SrZrO2Se (P4mm) | PBEsol | formation energy: -2.82 eV per atom